{"compound": "Pt5Al6", "space_group": "Immm", "method": "DFT-LDA", "remark": "doubtful: the average over energy may be far from the value at the Fermi level itself, and can even change the other way", "DOS within ~0.4 eV of E_F [states/eV per atom]": 0.308}
{"compound": "PuGa intermetallic", "space_group": "I4/mmm", "method": "GGA-PBEsol", "DOS within ~0.4 eV of E_F [states/eV per atom]": 2.362, "near-E_F spin polarization [%]": 76.37, "largest on-site spin moment [μB]": 4.986}
{"compound": "lanthanum arsenide La₅As₃", "space_group": "P6₃/mcm", "method": "GGA-PBEsol", "DOS within ~0.4 eV of E_F [states/eV per atom]": 0.981}
{"compound": "PdNi₆Sn₄ intermetallic", "space_group": "P3m1", "method": "GAM", "DOS within ~0.4 eV of E_F [states/eV per atom]": 0.579}
{"compound": "TaTiVSnS₈", "space_group": "P2/m", "method": "SOGGA11", "DOS within ~0.4 eV of E_F [states/eV per atom]": 0.360, "near-E_F spin polarization [%]": 43.73, "largest on-site spin moment [μB]": 1.364}
{"compound": "iridium indium bismuth oxide IrIn₂BiO₈", "space_group": "Cmmm", "system": "+0.8% (001) biaxial strain", "method": "GGA-PBEsol", "DOS within ~0.4 eV of E_F [states/eV per atom]": 0.284, "near-E_F spin polarization [%]": 10.89, "largest on-site spin moment [μB]": 0.804, "strain-induced change in total energy [meV/atom]": 1.026, "average in-plane normal stress (+ tensile, − compressive) [GPa]": 2.005}
{"compound": "indium hafnium lead telluride In₄Hf₃PbTe₄", "space_group": "Pm", "method": "BEEF-vdW", "DOS within ~0.4 eV of E_F [states/eV per atom]": 0.510}
{"compound": "Sc₄TaTiCo₆ intermetallic", "space_group": "I4/mmm", "method": "GGA-PBEsol", "DOS within ~0.4 eV of E_F [states/eV per atom]": 0.763, "near-E_F spin polarization [%]": 8.14, "Hill-averaged shear modulus G_H [GPa]": 59.03, "polycrystalline Young's modulus (Hill) [GPa]": 154.9, "elastic stiffness c11 [GPa]": 214.8, "elastic stiffness c12 [GPa]": 93.06}
{"compound": "silver chromium manganese selenide AgCr₄MnSe₈", "space_group": "F4̄3m", "system": "(001) biaxial strain, ε_∥ = -2.4%, ε_⊥ = 0", "method": "v2-sregTM", "DOS within ~0.4 eV of E_F [states/eV per atom]": 0.233, "near-E_F spin polarization [%]": 90.58, "largest on-site spin moment [μB]": 4.015}
{"compound": "Mg4La4BiP3O2", "space_group": "Amm2", "method": "DFT-LDA", "DOS within ~0.4 eV of E_F [states/eV per atom]": 0.457}
{"compound": "C₈H₂₄Cl₂AuN₄O₈", "space_group": "P1̄", "method": "TM", "DOS within ~0.4 eV of E_F [states/eV per atom]": 0.060}
{"compound": "Fe₉Al₈In₄ intermetallic", "space_group": "P1", "system": "+0.75% (100) biaxial strain", "method": "r²SCAN", "DOS within ~0.4 eV of E_F [states/eV per atom]": 0.408, "near-E_F spin polarization [%]": -38.69, "largest on-site spin moment [μB]": 2.619, "strain-induced change in total energy [meV/atom]": 1.230, "average in-plane normal stress (+ tensile, − compressive) [GPa]": 1.698}
{"compound": "Fe₇Pd₉ intermetallic", "space_group": "I4/mmm", "method": "HSE", "remark": "not the ground state", "DOS within ~0.4 eV of E_F [states/eV per atom]": 0.201, "near-E_F spin polarization [%]": 12.19, "largest on-site spin moment [μB]": 3.647}
{"compound": "TaSn3S8", "space_group": "P-3m1", "method": "r2SCAN+rVV10", "DOS within ~0.4 eV of E_F [states/eV per atom]": 0.172}
{"compound": "Cr₄CP₃", "space_group": "C2", "system": "under an applied pressure of 4 GPa", "method": "r²SCAN", "DOS within ~0.4 eV of E_F [states/eV per atom]": 0.601}
{"compound": "In₂CrTeO₈", "space_group": "Cmmm", "method": "GGA-PBEsol", "DOS within ~0.4 eV of E_F [states/eV per atom]": 0.202, "near-E_F spin polarization [%]": 84.62, "largest on-site spin moment [μB]": 1.969}
{"compound": "HfZrTiNi4As3P", "space_group": "Pm", "method": "r2SCAN-L", "remark": "doubtful: the average over energy may be far from the value at the Fermi level itself, and can even change the other way", "DOS within ~0.4 eV of E_F [states/eV per atom]": 0.402}
{"compound": "CuAgGa2Se4", "space_group": "Aem2", "method": "PBEsol+D3(BJ)", "DOS within ~0.4 eV of E_F [states/eV per atom]": 0.063}
{"compound": "Zr₂OsCo intermetallic", "space_group": "R3̄m", "system": "-1.5% (110) biaxial strain", "method": "HSE", "remark": "not the ground state", "DOS within ~0.4 eV of E_F [states/eV per atom]": 0.397, "largest on-site spin moment [μB]": 1.862, "strain-induced change in total energy [meV/atom]": 7.806, "average in-plane normal stress (+ tensile, − compressive) [GPa]": -4.934}
{"compound": "WHfS₂Te₂", "space_group": "P3̄m1", "system": "(0001) biaxial strain, ε_∥ = -1.5%, ε_⊥ = 0", "method": "r2SCAN+D3(BJ)", "DOS within ~0.4 eV of E_F [states/eV per atom]": 0.406, "average in-plane normal stress (+ tensile, − compressive) [GPa]": -2.821}
{"compound": "Y₃MnAl₃SiGe", "space_group": "P6̄", "system": "magnetic moments reversed on every other (0001) plane", "method": "HSE", "DOS within ~0.4 eV of E_F [states/eV per atom]": 0.255, "largest on-site spin moment [μB]": 3.729}
{"compound": "MnSnNi₆ intermetallic", "space_group": "P4/mmm", "method": "SOGGA", "DOS within ~0.4 eV of E_F [states/eV per atom]": 1.005, "near-E_F spin polarization [%]": 3.91, "largest on-site spin moment [μB]": 3.217}
{"compound": "manganese rhodium tungsten oxide MnRh₂WO₈", "space_group": "Cmmm", "system": "-3.6% (100) biaxial strain", "method": "r²SCAN", "DOS within ~0.4 eV of E_F [states/eV per atom]": 0.303, "near-E_F spin polarization [%]": 16.55, "largest on-site spin moment [μB]": 2.919, "strain-induced change in total energy [meV/atom]": 54.36, "average in-plane normal stress (+ tensile, − compressive) [GPa]": -24.72}
{"compound": "chromium manganese selenide Cr₃MnSe₈", "space_group": "R3̄m", "method": "r2SCAN+rVV10", "DOS within ~0.4 eV of E_F [states/eV per atom]": 0.440, "near-E_F spin polarization [%]": 52.06, "largest on-site spin moment [μB]": 3.329}